Crystal; System; Method; Isotropic hyperfine parameter a for ¹⁷O [MHz]; A_dip(¹⁷O) (A∥ = A_iso + 2A_dip) [MHz]; Electric quadrupole interaction constant eQV_zz/h of O-17 [MHz]; ∫(ρ↑ − ρ↓) dV over the atom's Voronoi cell [electrons]
baddeleyite-type hafnium oxide; (Ta_Hf–Y_Hf) defect complex, charge -1, spin 1/2, about C1 symmetry, nucleus: O with 1 Ta at 2.03 Å and 2 Hf at 2.07 to 2.12 Å, 2.03 Å from the atom with the most spin; PBEsol on HSE06 geometries; 3.76; -2.84; -1.52; 0.036